a collision-limit estimate on ωB97M(2)//PBE0-D3(BJ) run on gas-phase reaction SnMe3(NEt2) → SnMe3 + NEt2 (remark: not checked against measurements) finished: upper bound on log10(k∞/s⁻¹) at 200 °C = -10.4, upper bound on log10(k∞/s⁻¹) at 300 °C = -5.2, upper bound on log10(k∞/s⁻¹) at 400 °C = -1.6
a collision-limit estimate on PBE0-D3(BJ) run on gas-phase reaction Ga(CF3)3 → Ga(CF3)2 + CF3 (remark: not checked against measurements) finished: upper bound on log10(k∞/s⁻¹) at 200 °C = -9.9, upper bound on log10(k∞/s⁻¹) at 300 °C = -4.7, upper bound on log10(k∞/s⁻¹) at 400 °C = -1.0
ωB97X-D3(BJ) run on gas-phase reaction Ru(C6H6) + Si(OH)3(Si(OH)3) → Ru(Si(OH)3)2(C6H6), second reactant: a molecular model of an oxygen vacancy, which is an Si-Si bond; surface modeled: silica (remark: the new group bends back onto the metal, which a surface may not allow) finished: interatomic distance across the former Si–Si bond in the product = 2.97 Å, MBO(Si···Si) in the product, broken bond = 0.16, Ru-Si distance (shorter new bond in the product) = 2.23 Å, Ru-Si Mayer bond order (shorter new bond in the product) = 0.94, Ru-Si distance (longer new bond in the product) = 2.31 Å, Ru-Si Mayer bond order (longer new bond in the product) = 0.90
B2GP-PLYP-D3(BJ)//ωB97X-D3(BJ) run on gaseous Co(O)H, name: hydridooxocobalt (remark: not checked against measurements; an electronic state is unsure) finished: VIE = 11.53 eV
scalar-relativistic r2SCAN run on isolated neutral Ta–W atom pair, lowest state found, E(AB) − E(A) − E(B) (remark: not checked against measurements) finished: interatomic potential energy U(r) at r = 1 Å = 258.1 eV
rev-vdW-DF2//r2SCAN+rVV10 run on WF6 on clean Si0.5Ge0.5(100), p(2×2) reconstruction with asymmetric (buckled) dimers, coverage 0.82 per nm², reacted: split into WF5 (on Ge and Si) and F (on Si), 1 W-F bond opened (remark: the same calculation in r2SCAN+rVV10 missed its lab check; one random arrangement of the alloy; other products may be lower) finished: adsorption energy of the reacted state relative to the gas-phase molecule (negative if exothermic) = -1.66 eV
r²SCAN run on hexagonal Ru [P6_3/mmc], under negative hydrostatic pressure finished: three times the bulk modulus (3B) = 1014 GPa
optB88-vdW//r2SCAN+rVV10 run on bare molybdenum(110), reaction MoCl5 → MoCl5* (between the inhibitors) at a full inhibitor layer of butanal (bound by butanal → C4H7O* + ½ H2; 5.9 per nm²), less one molecule per cell,, 1.54 nm² periodic slab model (remark: not checked against measurements; the adsorbed precursor is ionized, so this holds only at about one per cell; the inhibitors move aside, over an unknown barrier; the top may be a constrained point on the way into the layer) finished: barrier height measured from the adsorbed state = 0.30 eV